DFT results

compound	case	functional	remark	incorporation energy of the added H relative to H2 at 0 K, uncorrected [eV]
short-circuited W(110)/Hf0.5Zr0.5O2(001)/W(110) capacitor with a polar Pca2_1 film	8 cation planes, ordered alloy, bcc W strained to fit, abrupt single-domain slab, polarization taken from cubic fluorite, bottom to top, H interstitial sitting between cation planes 3 and 4 from the bottom, one per 79 Å², neutral cell	RPBE on r2SCAN+rVV10 geometries	not checked against measurements	1.38
short-circuited Mo(110)/Hf0.5Zr0.5O2(001)/Mo(110) capacitor with a polar Pca2_1 film	8 cation planes, ordered alloy, bcc Mo strained to fit, abrupt single-domain slab, polarization taken from cubic fluorite, bottom to top, H interstitial sitting between cation planes 1 and 2 from the bottom, one per 79 Å², neutral cell	PBEsol with a finer k-mesh on r2SCAN+rVV10 geometries	not checked against measurements	0.68